[DFT (PBE)] MnSnSe3 in R3, no spin: mean density of states in a window of roughly ±0.2 eV centred on EF = 0.759 states/eV per atom, ΔE vs. FM start = 764.7 meV per Mn atom
[DFT (PBEsol)] trigonal InGaAl2N4 in P3m1: mean atomic volume = 12 Å^3/atom
[DFT (PBEsol)] orthorhombic lithium iron nitride (Li3FeN2) in Ibam, at 8 GPa: mean density of states in a window of roughly ±0.4 eV centred on EF = 0.397 states/eV per atom, near-EF spin polarization = -19.26 %, highest spin magnetic moment among all atomic sites = 0.333 μ_B
[PBE+D3(BJ)] orthorhombic WMoS3Te in Imm2, -0.75% biaxial strain in the (010) plane: mean atomic volume = 19 Å^3/atom
[DFT (PBE)] orthorhombic W2GeSiO8 in Cmm2: density = 8.130 g/cm^3, mean nearest-neighbor separation = 1.869 Å, lattice parameter a = 6.270 Å, b = 6.289 Å, c-axis lattice parameter = 6.178 Å, average distance from the W site to its 6 nearest neighbors = 2.028 Å
[DFT (PBEsol)] tetragonal PrPtGa3 in I-4m2: mean density of states in a window of roughly ±0.2 eV centred on EF = 1.856 states/eV per atom, near-EF spin polarization = 73.72 %, highest spin magnetic moment among all atomic sites = 2.061 μ_B
[PBEsol+D3(BJ)] cubic copper(I) oxide (Cu2O) in Pn-3m, -1.2% biaxial strain in the (001) plane: electron effective mass = 0.91 mₑ [measured: unstrained Cu2O (Pn-3m): electron mass = 0.98 m_e]
[PET-OMat-S (machine-learned potential)] tetragonal silver(I,III) oxide (AgO) in P42/mmc, -0.75% biaxial strain in the (001) plane: strain energy per atom = 0.452 meV per atom, mean biaxial stress (tension positive) = -0.641 GPa